Simulation summary

Compound; Case; Theory; Remark; Maximum harmonic vibrational wavenumber of H [1/cm]; net atomic charge of H from Bader analysis [e]
H_O in low-density a-InGaZnO4 (5.24 g/cm³); charge -1, with H bonded to Zn at 1.57 Å, In at 2.09 Å, and 2.77 Å from the nearest O; DFT (r2SCAN); "a learned potential made the glass; this method's wavenumbers just missed their lab check"; 1687; -0.41